{"compound": "PdCa₄O₆", "space_group": "R3̄c", "system": "(0001) biaxial strain, ε = -3.6%", "method": "r2SCAN meta-GGA", "out-of-plane strain ε⊥ for the (0001) orientation [%]": 2.348}